Computed values

Si(001)/Y5Si3 interface, with C segregation
functional: r²SCAN
interface energy: 0.29 J/m²

β-Ga2O3(-201)/IrGa interface
functional: r²SCAN
interface energy: 1.04 J/m²

Si(111)/Sc5Si3 interface, with B segregation
functional: r²SCAN
interface energy: 0.67 J/m²

AlSb(001)/TaCr2 interface
functional: r²SCAN
interface energy: 1.22 J/m²

Pd3Sn on β-Ga2O3(100)
functional: r²SCAN
interface energy: 1.77 J/m²

LaGe on Cd2SeTe(110)
functional: r²SCAN
interface energy: -0.88 J/m²

CaSi on AlGaN2(0001)
functional: r²SCAN
interface energy: 1.18 J/m²

Si(111)/ScIr2 interface
functional: r²SCAN
interface energy: -0.02 J/m²